Computed values

wurtzite AlN with 4.17% La on the cation sublattice, zero external stress, random alloy modelled by one Al46La2N48 SQS by DFT-LDA => longitudinal sound velocity v_33^D 10.23 km s⁻¹
amorphous SiO2 with 4.1 OH/nm², reaction [C5H13O2Si]* + Mo(cht)(CO)3 → [C5H13O2Si]Mo(cht)(CO)2* + CO (Mo(cht)(CO)3 = tricarbonyl(cycloheptatriene)molybdenum) at a full inhibitor layer of trimethoxy(propyl)silane (bound by Si(nPr)(OMe)3 + H* → SiC5H13O2* + CH4O; 2.8 per nm²), lateral cell area 1.45 nm², under 10 Pa of gas by transition-state theory on optB88-vdW//r²SCAN+rVV10 (remark: not checked against measurements; one patch of a glass that a learned potential made; the slab has a lower form; with estimated vibrations) => log10 of the rate coefficient for desorption of the gaseous product in s⁻¹ at 250 °C 12.8
polar orthorhombic (Pca21) ZrO2 with Ba on 3.12% of the cation sites and compensating vacancies on 1.56% of the O sites, Zr31BaO63 SQS (one configuration), (111) film strained biaxially by +1%, collective polarization reversal, anions crossing the cation planes, Pbcm-mediated by HSE06 on r²SCAN+rVV10 geometries (remark: not checked against measurements) => polarization switching barrier 161.1 meV per formula unit
β-Si3N4 [P63/m], C–vacancy defect pair (C_{N}–v_{N}), charge 0, on the N site with 3 Si at 1.73 Å and the N site with 3 Si at 1.73 to 1.74 Å, atom: C with 3 Si at 1.68 to 1.77 Å, part of the defect by r²SCAN ΔSCF (remark: such values missed their lab check) => C 1s binding energy minus that of carbon substituting for silicon in charge state 0 -7.60 eV, initial-state term of ΔE_B(C 1s) (reference: C on the Si site, defect charge 0) -7.18 eV, final-state relaxation contribution to the C 1s BE shift (reference: C on the Si sublattice at charge 0) -0.42 eV
polar orthorhombic (Pca21) HfO2 with Ba on 3.12% of the cation sites and compensating vacancies on 1.56% of the O sites, (001) thin film under +1% biaxial strain, one quasirandom Hf31BaO63 supercell by DFT-LDA (remark: not checked against measurements) => a-axis lattice constant 5.254 Å, cell parameter b 5.028 Å, unit-cell parameter c 4.990 Å
bond-breaking step that turns adsorbed AlHI2 into adsorbed AlHI plus iodine adatom on Al/Sc-terminated Al3Sc(111) by harmonic transition-state theory on rev-vdW-DF2 (remark: this method missed its lab check on barriers) => log10 of the forward rate constant in s⁻¹ at 200 °C 11.1, log10 of the forward rate constant in s⁻¹ at 300 °C 11.3, log10 of the forward rate constant in s⁻¹ at 400 °C 11.5, lg(k_rev/s⁻¹) at 300 °C, site-normalised, unit coverages 10.1, log10 of the reaction probability per gas-surface collision at 300 °C 0.0
a-GaZnO (Ga:Zn = 2:1), Ga atom (neighbours O at 1.83, 1.85, 1.85 and 1.89 Å; nearest metal Ga at 3.13 Å; 4.19 Å from the defect) at an O vacancy (charge +1; the missing O was bonded to 3 Ga; nearest metals Ga at 1.8 Å, Ga at 1.8 Å, Ga at 2.6 Å, Ga at 3.5 Å and Ga at 3.5 Å) by r2SCAN meta-GGA (remark: a learned potential made the glass; this form is never the stable one in HSE06) => site-projected s spin magnetisation (PAW sphere) 0.002 electrons, l = 1 projected spin population in the atom's PAW augmentation sphere 0.001 electrons, d-orbital spin population in the atom's PAW sphere 0.001 electrons
uncovered W(110) vs. NH2/NH-terminated amorphous Si3N4 (4.3 and 4.3 per nm² respectively), initial uptake of tetrakis(dimethylamido)molybdenum after the inhibitor acetylacetone (enol) (100 Pa; a layer with a one-molecule gap in each cell wherever it stays), under 10 Pa of precursor by transition-state theory on rev-vdW-DF2//r²SCAN+rVV10 (no better than guessing on published processes) (remark: this method missed its lab check on sticking probabilities; first steps on ideal surfaces, not a film's selectivity; one patch of a glass that a learned potential made; the reference surface relaxed to a lower form; the slab has a lower form; this approach missed its lab check on selectivity; uptake on W(110) may be too high) => log10 of the ratio of the uptake rate on W(110) to that on Si3N4 at 150 °C 1.4, log10 of the ratio of the uptake rate on W(110) to that on Si3N4 at 250 °C 0.5, log10 of the ratio of the uptake rate on W(110) to that on Si3N4 at 350 °C -0.1